compound  system  theory  remark  initial-state ΔBE(O 1s) vs. the O mean in the defect-free film [eV]  initial-state oxygen 1s core-electron binding energy minus that of the same atom without the defect [eV]
a-InGaZnO4 cooled at a rate of 3 × 10¹² K/s  O atom (bonded to 1 In, 1 Ga and 2 Zn; 3.89 Å from the defect) at interstitial H (charge +1; as a hydroxyl; nearest metals In at 2.5 Å, In at 2.7 Å, In at 2.7 Å, Zn at 2.7 Å and Ga at 2.7 Å)  DFT (r2SCAN)  not checked against measurements; a learned potential made the glass; without the cell's charged background, about 0.2 eV higher per unit of positive charge; with the core hole its sign may differ  0.26  0.12